* Mn$_{2}$Fe$_{3}$ (C2/m, #12): MACE-MPA-0 (machine-learned potential) lowest zone-center optical phonon frequency (negative if imaginary) 96.65 1/cm
* CuPt-ordered Ga$_{0.5}$Al$_{0.5}$As, +3% uniaxial strain along [1-100]: PET-OMat-S (machine-learned potential) lowest zone-center optical phonon frequency (negative if imaginary) 64.20 1/cm
* Sn4ZnO5 (R-3m): SevenNet-0 (machine-learned potential) lowest zone-center optical phonon frequency (negative if imaginary) -166.8 1/cm
* ScVPt$_{2}$ (Amm2, #38): MACE-MPA-0 (machine-learned potential) lowest zone-center optical phonon frequency (negative if imaginary) 59.93 1/cm